DFT results

rev-vdW-DF2 gives Rh(PF₃)₃(ads) → Rh(PF₃)₂(ads) + PF₃(ads) on RhSi(011) with Si termination, MnP structure type, axes b < a < c a Rh-P bond length in the transition state (breaking bond) of 3.50 Å, a magnitude of the TS imaginary frequency with the slab atoms held fixed of 37 cm⁻¹, a net adsorbate charge at the transition state from Bader analysis of -0.41 e and a change in forward activation energy on including zero-point energy of -0.02 eV. rev-vdW-DF2 gives Rh(PF₃)₂(a) → Rh(PF₃)(a) + PF₃(a), RhAl(110), Al/Rh termination (remark: an earlier saddle may be higher) a Rh-P bond length in the transition state (breaking bond) of 2.85 Å, a magnitude of the TS imaginary frequency with the slab atoms held fixed of 70 cm⁻¹, a net adsorbate charge at the transition state from Bader analysis of -1.09 e and a change in forward activation energy on including zero-point energy of -0.03 eV. rev-vdW-DF2 gives RhCl(PF₃)(ads) → RhCl(ads) + PF₃(ads) on N-covered Rh(111), initial N coverage 6.0 atoms nm⁻² (periodic surface cell of 1.01 square nanometres) (remark: the layer has a lower arrangement that the search missed) a Rh-P bond length in the transition state (breaking bond) of 2.38 Å, a magnitude of the TS imaginary frequency with the slab atoms held fixed of 63 cm⁻¹, a net adsorbate charge at the transition state from Bader analysis of 0.11 e and a change in forward activation energy on including zero-point energy of -0.02 eV.